Computed values

r2SCAN+U gives CrO(PO4) (space group Ama2) a magnetic moment per atom of 0.0 μB/atom.
r2SCAN+rVV10 predicts that Ta2CO7 (space group P-1) has a magnetic moment per atom of 0.0 μB/atom.
DFT (PBEsol) predicts that antiperovskite Mn3GaC (space group Pm-3m) has a magnetic moment per atom of 0.8 μB/atom. In the lab, it shows a saturation moment per atom of 0.852 μB (cubic perovskite, ferromagnetic cubic phase).
r2SCAN+U predicts that RbCuCoO2 (space group P2_1) has a magnetic moment per atom of 0.0 μB/atom.
r2SCAN+rVV10 gives Mg3RuSn (space group R-3m) a magnetic moment per atom of 0.0 μB/atom.
r2SCAN meta-GGA gives Ba2Ge2Bi (space group Pmc2_1) a magnetic moment per atom of 0.0 μB/atom.
r2SCAN meta-GGA gives Nd2PdPb (space group P4_2/mnm) (remark: 4f moments left out) a magnetic moment per atom of 0.0 μB/atom.
r2SCAN+rVV10 gives LaBiZnO4 (space group P-42_1m) a magnetic moment per atom of 0.0 μB/atom.
r2SCAN meta-GGA gives Zr3Nb2PtSn2 (space group I4/m) a magnetic moment per atom of 0.0 μB/atom.
r2SCAN meta-GGA gives low-temperature phase MnBi a magnetic moment per atom of 2.0 μB/atom. Measurements on it find a saturation moment per atom of 1.98 μB (0 K).
r2SCAN+rVV10 gives ZnAu3GaSe4 (space group P4/nmm) a magnetic moment per atom of 0.0 μB/atom.
r2SCAN meta-GGA predicts that Ga7Ge2 (space group Pmma) has a magnetic moment per atom of 0.0 μB/atom.
r2SCAN+rVV10 gives CoF2 (space group Pbcn) a magnetic moment per atom of 0.0 μB/atom.
r2SCAN meta-GGA gives Nb2MnC2 (space group P-3m1) a magnetic moment per atom of 0.6 μB/atom.
r2SCAN+rVV10 predicts that Rh2OS2 (space group R3m) has a magnetic moment per atom of 0.0 μB/atom.
r2SCAN+rVV10 predicts that Mo2Sb3P2 (space group Pmmm) has a magnetic moment per atom of 0.0 μB/atom.
r2SCAN+U predicts that Ti3O4 (space group Pmmm) has a magnetic moment per atom of 0.0 μB/atom.
r2SCAN+rVV10 predicts that In2Sn2O5 (space group P-3m1) has a magnetic moment per atom of 0.0 μB/atom.
r2SCAN+rVV10 gives TeO3 (space group R-3c) a magnetic moment per atom of 0.0 μB/atom.
r2SCAN+rVV10 gives Y2Mg3P4 (space group P2/m) a magnetic moment per atom of 0.0 μB/atom.
r2SCAN+rVV10 gives Ru3AlSb4 (space group Cmc2_1) a magnetic moment per atom of 0.0 μB/atom.
r2SCAN meta-GGA predicts that Mn3NbO6 (space group C2/c) has a magnetic moment per atom of 0.0 μB/atom.
DFT (PBEsol) gives W4CrCo6Si (space group R-3m) a magnetic moment per atom of 0.0 μB/atom.
r2SCAN meta-GGA predicts that Mg2Ta2O5 (space group P-3m1) has a magnetic moment per atom of 0.0 μB/atom.
r2SCAN meta-GGA predicts that ScAgC (space group Ama2) has a magnetic moment per atom of 0.0 μB/atom.
r2SCAN meta-GGA gives In3Ge2 (space group P-3) a magnetic moment per atom of 0.0 μB/atom.
r2SCAN+U gives Na2BaMn(PO4)2 (space group P-3m1) a magnetic moment per atom of 0.0 μB/atom.
r2SCAN meta-GGA gives Sc3Si2 (space group P4/mbm) (remark: the magnetic order is undecided) a magnetic moment per atom of 0.1 μB/atom.
DFT (PBEsol) predicts that ZrTiMn4 (space group P6_3mc) (remark: the magnetic order is undecided) has a magnetic moment per atom of 0.0 μB/atom.
r2SCAN meta-GGA predicts that Ag2Zn3O4 (space group P-42m) has a magnetic moment per atom of 0.0 μB/atom.
r2SCAN meta-GGA gives TaPt2B (space group Pnma) a magnetic moment per atom of 0.0 μB/atom.
HSE06 hybrid DFT predicts that NaOsWO6 (space group R3) has a magnetic moment per atom of 0.0 μB/atom.